Within r2SCAN+rVV10 with HSE06 band edges, the Ta2Se/1L-ZrSe2 junction (remark: this method failed a lab check: a barrier's change between two contacts, against spectra) is found to have an electron barrier of 0.205 eV and a hole barrier of 0.837 eV. Within r2SCAN+rVV10 with HSE06 band edges, the Cd(0001)/1L-TiS3 junction (remark: this method failed a lab check: a barrier's change between two contacts, against spectra) is found to have an electron barrier of 0.172 eV and a hole barrier of 0.944 eV.